DFT results

Task: estimate the r2SCAN result for CaPdIn6 [P4/mmm].
Answer: atomic volume 25.4 Å^3/atom

Task: estimate the rev-vdW-DF2 result for In2Ga4Te3SSe2 [Cm].
Answer: atomic volume 29.3 Å^3/atom

Task: estimate the PBEsol+SOC result for ordered Mg0.5Cd0.5Te [P4/mmm].
Answer: atomic volume 26.5 Å^3/atom

Task: estimate the rVV10 result for GeBi2S4 [R-3m].
Answer: atomic volume 25.1 Å^3/atom